crystal	space group	theory	density [g/cm3]	⟨dNN⟩ [angstrom]	lattice parameter a [angstrom]	b-axis lattice constant [angstrom]	c-axis length [angstrom]	mean B–neighbor distance (2 nearest neighbors) [angstrom]
AlV4B5	Amm2	r²SCAN	4.979	2.031	2.955	3.017	21.31	1.831